DFT results

Task: estimate the optB88-vdW//r2SCAN+rVV10 result for the reaction Cl* + Ge2H6 → H* + GeH2(GeH3)Cl on chlorine-passivated Si₀.₅Ge₀.₅(100)-(2×1) surface with a single Cl on every dimer atom (1.22 nm² supercell) (remark: r2SCAN+rVV10 missed its lab check on barriers; a lower path may exist; one random arrangement of the alloy).
Answer: transition-state energy relative to the separated reactants 0.92 eV

Task: estimate the ωB97M-V//r2SCAN+rVV10 result for the reaction Ru(chd)(CO)3 → Ru(chd)(CO)2* + CO (Ru(chd)(CO)3 = tricarbonyl(1,3-cyclohexadiene)ruthenium) at a full inhibitor layer of (dimethylamino)trimethylsilane (bound by SiMe3(NMe2) + H* → SiC3H9* + C2H7N; 0.7 per nm²) on methylated amorphous SiO₂ with 2.8 × 10¹⁴ Si-CH₃/cm² and 1.4 × 10¹⁴ OH/cm² (SiOCH model) (1.45 nm² supercell) (remark: not checked against measurements; one patch of a glass that a learned potential made; the slab may have a lower form).
Answer: transition-state energy relative to the separated reactants 0.77 eV, E_a from the adsorbed state 1.48 eV and transition-state energy difference between the inhibited and uninhibited surfaces (inhibited − uninhibited, each at its best site) -0.12 eV

Q: What does r2SCAN+rVV10 give for the reaction [C4H9O3P]H* + Mo(NtBu)2(NMe2)2 → [C4H9O3P]Mo(NtBu)2(NMe2)* + HNMe2 (Mo(NtBu)2(NMe2)2 = bis(tert-butylimido)bis(dimethylamido)molybdenum) at a full inhibitor layer of butylphosphonic acid (bound by BuPO3H2 → PC4H10O3* + ½ H2; 5.9 per nm²), less one molecule per cell, on clean Mo(110) surface (1.54 nm² supercell) (remark: not checked against measurements; from a constrained structure, not a true saddle; the reference layer relaxed to a lower form)?
A: The transition-state energy relative to the separated reactants is 4.06 eV and the E_a from the adsorbed state is 4.73 eV.

Task: estimate the rev-vdW-DF2//r2SCAN+rVV10 result for the reaction Ru(tmm)(CO)3 → Ru(tmm)(CO)2* + CO* (Ru(tmm)(CO)3 = tricarbonyl(trimethylenemethane)ruthenium) at a full inhibitor layer of acetylacetone (enol) (bound by Hacac → C5H7O2* + ½ H2; 3.4 per nm²) on clean TiN(100) (1.78 nm² supercell) (remark: not checked against measurements; from a constrained structure, not a true saddle).
Answer: transition-state energy relative to the separated reactants 3.18 eV and transition-state energy difference between the inhibited and uninhibited surfaces (inhibited − uninhibited, each at its best site) 3.48 eV

Task: estimate the optB88-vdW//r2SCAN+rVV10 result for the reaction AlMe3 → AlMe2* + Me* (AlMe3 = trimethylaluminium) at a full inhibitor layer of aniline (bound by aniline → C6H6N* + ½ H2; 1.9 per nm²), less one molecule per cell, on bare Ru(0001) (1.57 nm² cell) (remark: not checked against measurements; other bonds change too).
Answer: transition-state energy relative to the separated reactants -2.06 eV and reaction energy before product desorption, relative to the separated reactants -2.25 eV

Task: estimate the ωB97M-V//r2SCAN+rVV10 result for the reaction N-H* + WOCl4 → N-WCl4(OH)* on amorphous Si3N4 with 4.3 NH2 and 4.3 NH per nm² (1.16 nm² cell) (remark: r2SCAN+rVV10 missed its lab check on barriers; its edge-sharing tetrahedra may be unusually reactive; one patch of a glass that a learned potential made; other bonds change too; the slab has a lower form).
Answer: transition-state energy relative to the separated reactants -0.56 eV

Task: estimate the r2SCAN+rVV10 result for the reaction Si-CH3 + NH3 → Si-NH2 + CH4 of one molecule with one Si-CH3 bond in organosilicate glass (SiCOH) with two methyl groups to three Si (modelled as Si27C18O45H54) (mean over 3 typical bonds) (remark: barely checked against measurements; the glass is a bond-switching model; probably about 0.2 eV too low, to judge by coupled cluster on molecules).
Answer: TS energy (relative to the isolated molecule and bare glass) 2.24 eV and energy barrier relative to the most stable pre-reaction complex at the bond 2.55 eV

Q: What does rev-vdW-DF2//r2SCAN+rVV10 give for the reaction HfCp(NMe2)3 → Hf(C5H5)(NMe2)2* + NMe2* (HfCp(NMe2)3 = (cyclopentadienyl)tris(dimethylamido)hafnium) on a-MoO₃ with 4.1 OH/nm² (Mo native oxide model) (1.46 nm² supercell) (remark: r2SCAN+rVV10 missed its lab check on barriers; a lower path may exist; one patch of a glass that a learned potential made; the path was followed in a higher electronic state)?
A: The transition-state energy relative to the separated reactants is -0.55 eV.

Task: estimate the r2SCAN+rVV10 result for the reaction SiMe2(nOct)(NMe2) → SiMe2(nOct)* + NMe2* (SiMe2(nOct)(NMe2) = (dimethylamino)dimethyl(octyl)silane) on amorphous Al2O3 with 7.2 OH per nm² (2.22 nm² cell) (remark: this method missed its lab check on barriers; a lower path may exist; one patch of a glass that a learned potential made; the slab has a lower form).
Answer: transition-state energy relative to the separated reactants 0.48 eV

Task: estimate the ωB97M-V//r2SCAN+rVV10 result for the reaction O-H* + TiCl4 → O-TiCl3* + HCl at a full inhibitor layer of butanethiol (bound by BuSH + OH* → C4H9S* + H2O; 2.7 per nm²) on a-TiO₂ (4.1 OH/nm²) (1.46 nm² supercell) (remark: not checked against measurements; an unconfirmed saddle; one patch of a glass that a learned potential made).
Answer: transition-state energy relative to the separated reactants -0.66 eV, E_a from the adsorbed state 1.04 eV and transition-state energy difference between the inhibited and uninhibited surfaces (inhibited − uninhibited, each at its best site) 0.32 eV

Task: estimate the optB88-vdW//r2SCAN+rVV10 result for the reaction [C5H4N]* + Ru(EtCp)2 → EtCp* + [C5H4N]Ru(EtCp)* (Ru(EtCp)2 = bis(ethylcyclopentadienyl)ruthenium) at a full inhibitor layer of pyridine (bound by pyridine → C5H4N* + ½ H2; 4.7 per nm²), less one molecule per cell, on bare W(110) (1.48 nm² cell) (remark: not checked against measurements; from a constrained structure, not a true saddle).
Answer: transition-state energy relative to the separated reactants 2.84 eV and E_a from the adsorbed state 4.01 eV

Task: estimate the ωB97M-V//r2SCAN+rVV10 result for the reaction O-H* + HfCl4 → O-HfCl3* + HCl at a full inhibitor layer of ethanol (bound by EtOH + OH* → C2H5O* + H2O; 5.9 per nm²), less one molecule per cell, on a-HfO₂ (6.7 OH/nm²) (1.19 nm² supercell) (remark: not checked against measurements; one patch of a glass that a learned potential made).
Answer: transition-state energy relative to the separated reactants 0.33 eV, E_a from the adsorbed state 1.00 eV, transition-state energy difference between the inhibited and uninhibited surfaces (inhibited − uninhibited, each at its best site) 1.93 eV, reaction energy before product desorption, relative to the separated reactants 0.31 eV and reaction energy from the separated reactants to the separated products 0.53 eV

Task: estimate the rev-vdW-DF2//r2SCAN+rVV10 result for the reaction [C4H9S]* + Si2Cl6 → Cl* + [C4H9S]Si(SiCl3)Cl2 at a full inhibitor layer of butanethiol (bound by BuSH → C4H9S* + ½ H2; 6.1 per nm²), less one molecule per cell, on clean Cu(111) surface (1.48 nm² supercell) (remark: not checked against measurements).
Answer: transition-state energy relative to the separated reactants 1.64 eV, E_a from the adsorbed state 2.18 eV, reaction energy before product desorption, relative to the separated reactants 0.16 eV and reaction energy from the separated reactants to the separated products 0.42 eV

Task: estimate the rev-vdW-DF2//r2SCAN+rVV10 result for the reaction [C2H5O]* + HfCl4 → Cl* + [C2H5O]HfCl3 at a full inhibitor layer of ethanol (bound by EtOH + OH* → C2H5O* + H2O; 4.7 per nm²) on a-Ta₂O₅ (4.7 OH/nm²) (1.27 nm² supercell) (remark: not checked against measurements; from a constrained structure, not a true saddle; one patch of a glass that a learned potential made; the products lie above the transition state; the slab has a lower form; the top may be a constrained point on the way into the layer).
Answer: transition-state energy relative to the separated reactants -0.16 eV

Q: What does r2SCAN+rVV10 give for the reaction Si-H + HBr → Si-Br + H2 of one molecule with one Si-H bond in hydrogenated amorphous silicon carbonitride (SiCN:H) with 39% H (modelled as Si36N22C28H54) (at one 1.49 Å bond picked as typical, with the attacked Si bonded to 2 H and 2 C, and the leaving H to 1 Si) (remark: barely checked against measurements; the glass is a bond-switching model; probably about 0.2 eV too low, to judge by coupled cluster on molecules)?
A: The TS energy (relative to the isolated molecule and bare glass) is 0.98 eV and the energy barrier relative to the most stable pre-reaction complex at the bond is 1.36 eV.

Q: What does rev-vdW-DF2 on r2SCAN+rVV10 geometries give for the reaction P-O + HCl → P-Cl + H-O of one molecule with one P-O bond in PSG with a 1:8 P:Si atomic ratio (modeled as Si₃₂P₄O₇₄) (average of 3 typical bonds) (remark: barely checked against measurements; the glass is a bond-switching model; probably about 0.2 eV too low, to judge by coupled cluster on molecules; at some sites a higher saddle may lie on the way)?
A: The TS energy (relative to the isolated molecule and bare glass) is 2.04 eV and the energy barrier relative to the most stable pre-reaction complex at the bond is 2.46 eV.